Formula  Symmetry  Functional  Remark  Formation energy [eV/atom]
lithium aluminum hydride (Li2AlH5)  P4/mmm  SevenNet-l3i5 (machine-learned potential)  -  -0.1
beryllium copper sulfide (BeCu4S5)  R3m  PET-OMat-S (machine-learned potential)  -  -0.3
Fe3CoSi4  R3  optB88-vdW  doubtful: it includes the strain energy of another functional's geometry  -0.4
Zr3SSe5  Cm  rev-vdW-DF2  -  -1.4